DFT results

Si(111), with one F on each top Si atom, etch step (*Si)3SiF + H2O(g) → (*Si)2SiF(OH) + *SiH (H2O breaking the Si-Si back bond), 1.15 nm² cell / r²SCAN+rVV10 (remark: not checked against measurements) / energy change on adsorption of the intact reactant (negative if bound) -0.29 eV / product energy relative to the separated reactants -0.36 eV
a-SiO$_{2}$, surface OH number density = 4.1 per nm², etch step (*O)3Si(OH) + HF(g) → (*O)3SiF + H2O(g) (HF replacing OH, with a neighbouring group of the surface as the proton's relay), reactant-state bonds at one Si centre: r(Si–O) = 1.60/1.63/1.64/1.64 Å, cell area = 1.45 nm² / RPBE//r²SCAN+rVV10 (remark: not checked against measurements; one patch of a glass that a learned potential made; one site of one small amorphous model; the surface is metastable, as it has a lower form) / energy of adsorption before the reaction step (negative if bound) -0.17 eV / ΔE$_{r}$ from isolated reactants to desorbed products -0.41 eV / ΔE$_{rxn}$ (separated reactants → adsorbed products, before desorption) 0.12 eV / desorption energy of the product molecule -0.52 eV
Si$_{0.5}$Ge$_{0.5}$(100)-(2×1), with one H on each dimer atom, etch step (*Ge)2(*SiH)GeH + H2O(g) → (*Ge)2GeH(OH) + *SiH2 (H2O breaking the Ge-Si dimer bond), periodic surface cell, 1.22 nm² in area / r²SCAN+rVV10 (remark: not checked against measurements; one random arrangement of the alloy) / energy of adsorption before the reaction step (negative if bound) -0.25 eV / reaction energy relative to the separated reactants -0.09 eV